formula	space group	theory	bulk modulus K [GPa]
CdInAsTe	Pmn21	r²SCAN	48